DFT results

Task: estimate the DD-r2SCANH result for AcLiPH in #129.
Answer: calculated band-gap energy 1.46 eV

Task: estimate the hybrid DFT (HSE06) result for AlMoSi in #153.
Answer: calculated band-gap energy 0.00 eV

Task: estimate the DSH result for C2H6Zn in #14 (at a pressure of 1.5 GPa).
Answer: calculated band-gap energy 6.89 eV

Task: estimate the hybrid DFT (HSE06) result for TiZr2HfN2 in #6.
Answer: calculated band-gap energy 0.00 eV